[DFT-r2SCAN] BaYAg2 (P4/mmm), (110) face, 8.0 Å thick film: DOS within ~0.2 eV of EF = 1.006 states/eV per atom
[LAK] orthorhombic RuB2, substitutional Sn impurity at the Ru site, 1 out of 8: DOS within ~0.4 eV of EF = 0.291 states/eV per atom
[r2SCAN+SOC] Nb3Ru (Immm), (010) surface, 9.0 Å film: work function = 4.44 eV
[DFT-r2SCAN] MgSc6Cu5 (Cmmm), (010) surface, 20.8 Å film: work function = 3.53 eV
[DFT-r2SCAN] Ga4N3P (I-42m), substitutional C impurity at the N site (site 2 of 2), 8.33% C substitution (remark: doubtful: the cells may be in different spin or electronic states, so their differences needn't come from the stated change): computed max. energy gap near EF = 0.389 eV
[HSE06+D3(BJ)] ordered Hf0.4Zr0.6Se1.4Te0.6 (Cm), 2D form, 2 layers thick: E_vac − E_CBM = 4.90 eV
[DFT-HSE06] Rb2CdCl2Br2 (I4/mmm), (100) face, 10.4 Å thick film: E_vac − E_VBM = 6.78 eV
[HSE12s] NiCu5 (P-3m1), (11-20) face, 6.3 Å thick film (remark: doubtful: it includes the strain energy of another functional's geometry): surface energy γ = 1.30 J m-2